Q: What does PBEsol on HSE06 geometries give for a complex of a missing O atom and a missing Zn atom in InGaZnO4 in P2/m, #10 (Ga and Zn ordered in rows, charge +1, spin 1/2, on the O site with 2 Ga and 2 Zn at a mean 1.99 Å, about C1 symmetry, nucleus: Zn with 4 O at 1.96 to 2.03 Å, 4.41 Å from the atom with the most spin)?
A: The CQ(⁶⁷Zn) is 7.97 MHz and the net unpaired spin inside the atomic Voronoi polyhedron is 0.009 electrons.

Task: estimate the PBEsol on HSE06 geometries result for Cu on Zn's site in wurtzite ZnO in P63mc (charge 0, spin 1/2, about Cs symmetry, nucleus: Zn with 4 O at 1.97 Å, 3.23 Å from the atom with the most spin) (remark: not a gapped ground state in this method; its structure isn't quite that of the measured centre).
Answer: CQ(⁶⁷Zn) 1.88 MHz and net unpaired spin inside the atomic Voronoi polyhedron 0.005 electrons

Task: estimate the HSE06 result for a complex of Ge at a substitutional site and Zn at a substitutional site in c-Si (charge 0, spin 1, about Cs symmetry, nucleus: Zn with 3 Si at 2.33 to 2.44 Å and 1 Ge at 2.50 Å, part of the defect, 2.5 Å from the atom with the most spin) (remark: the ground state is unsure).
Answer: CQ(⁶⁷Zn) -33.3 MHz, quadrupolar asymmetry parameter ηQ 0.23, net unpaired spin inside the atomic Voronoi polyhedron 0.246 electrons, spin-up minus spin-down s occupation in the atom's PAW sphere -0.005 electrons, p-orbital spin population in the atom's PAW sphere 0.114 electrons and d-orbital spin population in the atom's PAW sphere 0.017 electrons